At the rev-vdW-DF2 level, the breakup of surface-bound CH3C into adsorbed CH3 and a C adatom on the Si-terminated (011) face of IrSi (unit cell edges b < a < c) (remark: not checked against measurements) shows a reaction energy (each species adsorbed separately) of 0.51 eV.

At the RPBE//r²SCAN+rVV10 level, the reaction HCl(g) → Cl(surface) + 1/2 H2(g) on AlN(10-10) surface carrying 8.6 adsorbed chlorine atoms per nm², with no adsorbates beforehand (surface unit cell of 0.93 nm²) (remark: not checked against measurements; a rebuilt layer, which a real surface needn't reach) shows a mean reaction energy (from zero up to this coverage) of -0.25 eV.

According to rev-vdW-DF2, H2 on unpassivated CoSi2(111), Si-Co-Si trilayer-terminated (coverage 0.91 per nm², reacted: split into 2 × H (on Co and Si), 1 H-H bond opened) (remark: not checked against measurements; other products may be lower) has a reactive adsorption energy from the gas (negative if exothermic) of -0.55 eV.

According to PBE0-D3(BJ)//ωB97X-D3(BJ), the gas-phase dissociative ionization e⁻ + SnH3(NHMe) → SnH2(NHMe)⁺ + H + 2 e⁻ (remark: not checked against measurements) has a thermochemical threshold energy at 0 K of 9.66 eV.

According to rev-vdW-DF2, an ordered monolayer of the silanetriol C10H7F17O3Si (O-H* + R-Si(OH)3 → O-Si(OH)2R* + H2O, R = 1H,1H,2H,2H-perfluorodecyl) on silanol-terminated (101) alpha-cristobalite SiO2 with 4.9 Q³ Si-OH sites per nm² (2.45 × 10¹⁴ molecules/cm², 1 per cell) (remark: this kind of calculation missed its lab check; such tilts were far too large; the silanes aren't cross-linked) has a tilt of the tails from the surface normal of 50 degrees.

At the HSE06 on r²SCAN geometries level, an O atom (bonded to 2 In and 1 Ga; 2.68 Å from the defect) at interstitial H (charge -1; as H on metal; nearest metals In at 1.9 Å, In at 2.0 Å, Ga at 2.8 Å, In at 3.0 Å and In at 3.1 Å) in amorphous 4:1:1 indium-gallium-zinc oxide (remark: such values missed their lab check; a learned potential made the glass; usually not the lowest form at this charge) shows a quadrupole coupling C_Q of ¹⁷O of 5.30 MHz.

According to rev-vdW-DF2//r²SCAN+rVV10, the reaction NMe3 → C3H8N* + H* (by C-H scission; NMe3 = trimethylamine) on Mo(110) (clean surface) (1.12 nm² surface unit cell) (remark: not checked against measurements) has a reaction energy (from the separated reactants to the adsorbed products) of -1.89 eV.

According to r²SCAN with spin–orbit coupling, SrPb (space group Cmcm) (at the r2SCAN equilibrium geometry, lattice constants ordered c < a < b) has a product ρλ of resistivity and mean free path (constant mean free path, along a) of 37.8 ×10⁻¹⁶ Ω m², a product ρλ of resistivity and mean free path (constant mean free path, along b) of 64.6 ×10⁻¹⁶ Ω m², a product ρλ of resistivity and mean free path (constant mean free path, along c) of 29.3 ×10⁻¹⁶ Ω m² and a product ρλ of resistivity and mean free path (constant mean free path, from the conductivity's mean over directions) of 39.5 ×10⁻¹⁶ Ω m².

According to RPBE//rev-vdW-DF2, breakdown of CHNH2 already adsorbed on N/Ti-terminated TiN(100) into NH2* and CH* (remark: not checked against measurements) has a reaction energy (each species adsorbed separately) of 0.14 eV.

According to r²SCAN+rVV10, lone sodium atom on a free-standing one-layer 1H-MoS2 membrane with one missing S atom in the top face (adatom binding site reached from the lower side) has a Bader charge of Na of 0.91 e, a Hirshfeld moment of Na of 0.00 μB, a net spin moment of 1 μB and a shortest Na-S distance of 2.73 Å.

According to PBE0-D3(BJ) on r²SCAN+rVV10 geometries, the reaction Al-O + H2O → Al-OH + H-O of one molecule with one Al-O bond in amorphous-phase Zr2Al2O7 (at a representative 1.82 Å Al–O bond, with the attacked Al coordinated by 5 O, and the leaving O by 1 Al and 2 Zr at 108° and 136° to that bond) (remark: barely checked against measurements; a learned potential made the glass; other bonds change too; probably about 0.2 eV too low, to judge by coupled cluster on molecules; the search is unsure in glasses with a metal; the attacked bond doesn't fully break; a higher saddle may lie on the way) has a transition-state energy (relative to the free gas and the empty glass) of 1.10 eV.

At the rev-vdW-DF2//PBE0-D3(BJ) level, the gas-phase reaction Mo(CH2CHCH2)Cp(CO)2 → Mo(CH2CHCH2)Cp(CO) + CO (remark: the same calculation in ωB97M-V missed its lab check; a ground state's spin is unsure) shows a reaction enthalpy at 298 K of 224.8 kJ/mol.

According to LAK on r²SCAN geometries, 3C-SiC (F-43m) with P on 0.926% of the Si sites (4.5×10²⁰ cm⁻³) (periodic array of neutral dopants, at the undoped r2SCAN lattice, no spin-orbit coupling) (remark: the same calculation in HSE06 missed its lab check) has a Fermi level above the valence band edge of 2.402 eV, an optical effective mass of the electrons of 0.338 m_e and a unscreened plasma energy of 1.35 eV.

According to r2SCAN, an O atom (bonded to 2 In and 1 Ga at 1.81 to 2.14 Å) in amorphous 2:2:1 indium-gallium-zinc oxide (quenched structure 8, no defects) (remark: such values missed their lab check; a learned potential made the glass; the sign means little, as η is near 1) has a quadrupole coupling C_Q of ¹⁷O of 4.22 MHz and a field-gradient asymmetry η of 0.91.

According to ωB97M-V//ωB97X-D3(BJ), the gas-phase dissociation InCl(NEt2)⁺ → In(NEt2) + Cl⁺ (remark: not checked against measurements; the ion is at best metastable) has a dissociation energy at 0 K of 8.55 eV.

According to HSE06 ΔSCF on r²SCAN geometries, a Si dopant on an Al site in alpha-Al2O3 (space group R-3c) (charge -1, atom: Al with 6 O at 1.99 to 2.05 Å and 1 Si at 2.35 Å, 2.3 Å from the defect) (remark: such values missed their lab check, which had only other elements) has a core-level Al 2p binding-energy shift (relative to the perfect crystal) of -0.70 eV.

At the r2SCAN level, the Ir adatom on fcc Ir(100) (without surface reconstruction) (remark: not checked against measurements; uses lower magnetic states in which it wasn't relaxed) shows a Vineyard attempt frequency of 1.4 THz and a magnitude of the saddle's imaginary frequency of 1.2 THz.

According to HSE06, an O interstitial in beta-Ga2O3 (space group C2/m) (lowest-energy configuration for each charge state) (remark: not checked against measurements) has a relaxation volume (charge -2, Fermi level at the valence band top) of 9.8 Å³, a relaxation volume (charge -2, Fermi level at the conduction band bottom) of -5.0 Å³, a slope of the formation energy with tensile biaxial strain in the (001) plane (charge -2, Fermi level at the valence band top) of -89 meV/% and a slope of the formation energy with tensile strain under uniaxial stress along [100] (charge -2, Fermi level at the valence band top) of 102 meV/%.

At the r²SCAN+rVV10 level, the reaction B-N + HF → B-F + H-N of one molecule with one B-N bond in amorphous sp²-bonded BN (at one 1.48 Å bond picked for a low transition state, with the attacked B bonded to 3 N, and the leaving N to 3 B at angles of 102° and 143° to the bond, before the molecule comes) (remark: the glass is a bond-switching model) shows a Bader charge of the attacked B of 2.28 e and a Bader charge of the leaving N of -2.26 e.

According to r²SCAN+rVV10, dual cation-doped m-HfO2 (P21/c) with Al on 12.5% and Ce on 6.25% of cation sites and charge-compensating vacancies on 3.12% of O sites (fully relaxed, single Hf26Al4Ce2O62 SQS) has a mean Bader charge of Al of 2.59 e, a mean Bader charge of Hf of 2.72 e, a mean Bader charge of Ce of 2.39 e and a mean Bader charge of O of -1.38 e.

At the HSE06 level, substitutional Sn–Se vacancy complex, with Sn at the W site, in freestanding monolayer 2H-WSe2 (remark: such sites, shapes and spins missed their lab check) shows a net spin moment (charge +1) of 1 μB, a distance from the Sn atom to its nearest neighbour, Se (charge +1) of 2.61 Å, a Bader charge of the Sn atom (charge +1) of 0.83 e, a distance from the Sn atom to its nearest neighbour, Se (charge 0) of 2.66 Å, a Bader charge of the Sn atom (charge 0) of 0.86 e and a net spin moment (charge -1) of 1 μB.

According to RPBE//r²SCAN+rVV10, the etch reaction SrF2(s) + pyridine(g) → SrF2(py)(g) (py = pyridine) of solid SrF2 (space group Fm-3m) (remark: only r2SCAN+rVV10 has a lab check's verdict) has an overall reaction energy per atom removed of 2.56 eV.

According to ωB97M-V//ωB97X-D3(BJ), gaseous MoCl(OEt) (name: chloro(ethoxo)molybdenum) has a Mo 4d share of the extra electron's orbital in the relaxed anion of 73 %, a O 2p share of the extra electron's orbital in the relaxed anion of 14 %, a Cl 3p share of the extra electron's orbital in the relaxed anion of 8 % and a root-mean-square radius of the extra electron's orbital in the relaxed anion of 1.6 Å.

At the TASK level, V_O + 2 H near the a-Al2O3/a-InGa3Zn2O8 interface (a-Al2O3 side of interface 2, d = 0.4 Å) (remark: one site in one model; one charge is only metastable; includes a wider rearrangement of the stack; the same calculation in HSE06 missed its lab check) shows a transition level above valence band of amorphous InGa3Zn2O8 (+2/+1) of 4.94 eV and a transition level above valence band of amorphous InGa3Zn2O8 (+1/0) of 0.14 eV.

According to r2SCAN, a single O atom inserted into amorphous Ru72B28 (arithmetic mean over the sampled cells, lowest-energy position) (remark: a learned potential made the glass) has a distance from O to the nearest host atom of 1.61 Å and a coordination number of O of 4.

At the r2SCAN level, a C dangling bond (backed by three Si) near the interface of Al2O3 on 4H-SiC(0001) (1.0 Å into the 4H-SiC from interface 2, the C face, (000-1), of 4H-SiC against Al2O3, total charge +1, reaction: among the atoms of C-H + H in a bond of the channel, a step that breaks C-Si, C-H and Si-H and forms C-H, C-Si and O-Al) (remark: one path at one site in one model; the same calculation in HSE06 missed its lab check) shows a reaction energy (final less initial state) of 0.47 eV.

At the HSE06 on r²SCAN+rVV10 geometries level, the polar Pca2₁ phase of HfO2 with 12.5 cat.% Lu and compensating vacancies on 3.12% of O sites (stress-free boundary conditions, one quasirandom Hf28Lu4O62 simulation cell, whole-cell polarization switching that swaps polar and spacer layers) shows a calculated band gap (at the transition state) of 5.62 eV.

According to harmonic transition-state theory on r²SCAN+rVV10//rev-vdW-DF2, Ta(CO)3(ads) → Ta(CO)2(ads) + CO(ads) on TaSi2(10-12) with Si termination (remark: the same calculation in rev-vdW-DF2 missed its lab check on barriers) has a log10 of the forward rate constant in s⁻¹ (200 °C) of 8.1, a log10 of the forward rate constant in s⁻¹ (300 °C) of 8.8, a log10 of the forward rate constant in s⁻¹ (400 °C) of 9.4 and a log10 of the backward rate constant in s⁻¹ (300 °C, per site at unit coverages) of 8.6.

According to HSE06 on r²SCAN geometries, an O atom (bonded to 1 Ga and 3 Zn at 1.90 to 2.02 Å) in InGaZnO4 (amorphous, low density, 5.24 g/cm³) (quenched structure 5, no defects) (remark: such values missed their lab check; a learned potential made the glass) has a quadrupole coupling C_Q of ¹⁷O of 2.41 MHz.

According to r²SCAN+rVV10 with HSE06 band edges, a F dopant on a S site in tungstenite (WS2) (space group P63/mmc) (remark: this method missed its lab check on levels) has a zero phonon line (electron capture at charge +1) of 0.80 eV, a relaxation energy (electron capture at charge +1) of 0.39 eV, a mean phonon energy (electron capture at charge +1) of 25 meV, a lower bound on the Huang Rhys factor (electron capture at charge +1) of 15.5, a classical barrier to nonradiative capture (electron capture at charge +1) of 0.11 eV and an emission width at 300 K (electron capture at charge +1) of 0.35 eV.

According to PBEsol, Pd5TlSe (space group P4/mmm) (r2SCAN-relaxed structure) has a ballistic conductance per area (across the (001) plane) of 0.382 ×10¹⁵ S/m², a ballistic conductance per area (across the (100) plane) of 0.371 ×10¹⁵ S/m², a ballistic conductance per area (across the (110) plane) of 0.410 ×10¹⁵ S/m², a ballistic conductance per area (across the (101) plane) of 0.392 ×10¹⁵ S/m² and a ballistic conductance per area (across the (111) plane) of 0.404 ×10¹⁵ S/m².

At the PBEsol level, polar orthorhombic (Pca21) Hf0.5Zr0.5O2 with Ce on 12.5% of the cation sites (stress-free, one quasi-random Hf14Zr14Ce4O64 cell) (remark: not checked against measurements) shows a mean optical permittivity of 5.66.